DFT results

With r²SCAN, we obtain for RhAg2KF6 (R-3, no. 148) a distance to the next valence band of 0.00 eV.
With r²SCAN, we obtain for Ni21Si2B6 (Fm-3m) a mean Bader basin volume (Ni) of 10.0 Å³, a mean Bader basin volume (Si) of 11.6 Å³ and a mean Bader basin volume (B) of 7.1 Å³.
Calculations on InAg2BSe4 (I-4, no. 82) with r²SCAN yield an electron density of states mass of 0.12 m_e, an effective density of conduction states at 300 K of 1e+18 per cm³, a distance to the next conduction band of 1.58 eV, a hole mass of 0.85 m_e, a hole density of states mass of 2.1 m_e and an effective density of valence states at 300 K of 7.4e+19 per cm³.
Calculations on Tl2CeCu2Se4 (C2/m) with r2SCAN+rVV10 yield a mean electron effective mass of 28.00 m_e.
With r²SCAN, we obtain for KSi2O5H (C2/m, no. 12) a hole mass (along a) of 13 m_e, a hole mass (along b) of 17 m_e and a hole mass (normal to the ab plane) of 38 m_e.
Calculations on Mn2BrCl4 (Fdd2, no. 43) with r2SCAN+U+rVV10 yield a states at the Fermi level per eV per atom of its element (Mn 3d) of 0.19, a states at the Fermi level per eV per atom of its element (Br 4p) of 0.25 and a states at the Fermi level per eV per atom of its element (Cl 3p) of 0.14.
With r²SCAN, we obtain for Ir2TiSc (P4/mmm, no. 123) a permittivity at 633 nm (ε1) of 7.2 and a permittivity at 633 nm (ε2) of 29.
With r²SCAN, we obtain for Pt2Ti (Cmcm, no. 63) a states at the Fermi level of 0.82 per eV per atom.
Calculations on PtNa2F6 (P42/mnm, no. 136) with r2SCAN shifted to the HSE06 gap yield an onset of direct absorption at 1 per μm of 5.10 eV, a calculated onset above band gap of 0.17 eV, an onset of direct absorption at 10 per μm of 7.47 eV, a direct absorption at 589 nm of 0.00 per μm and an efficiency of an ideal solar cell 0.5 μm thick by direct absorption of 0.0 %.
Calculations on Zn2Ag2MgSr (P-3m1, no. 164) with r²SCAN yield a field gradient Vzz (Sr) of -3.25 ×10²¹ V/m², a field gradient's asymmetry (Sr) of 0.00, a quadrupole coupling size (Sr) of 24.0 MHz, a highest NQR line (Sr) of 3.99 MHz, a field gradient Vzz (Mg) of 0.75 ×10²¹ V/m² and a field gradient's asymmetry (Mg) of 0.00.
Calculations on Cs3Y3NpSe8 (R-3m) with r2SCAN+rVV10 yield an electron mass (in the ab plane) of 2.5 m_e.
Calculations on C8H14F2O5 (P-1) with r2SCAN+rVV10 shifted to the HSE06 gap yield an onset of direct absorption at 1 per μm of 7.69 eV, a calculated onset above band gap of 0.08 eV, an onset of direct absorption at 10 per μm of 8.32 eV, a direct absorption at 589 nm of 0.00 per μm and an efficiency of an ideal solar cell 0.5 μm thick by direct absorption of 0.0 %.